- ordered Cs3AuI0.5Br1.5 [C2/m, No. 12]: r2SCAN+rVV10 electrons per atom (filled shells, Br 4p) 5.8, band centre from the valence band top (filled shells, Br 4p) -1.36 eV
- MgLi3Na3I8 [R-3m, No. 166]: r2SCAN+rVV10 electrons per atom (filled shells, I 5p) 5.7, band centre from the valence band top (filled shells, I 5p) -1.24 eV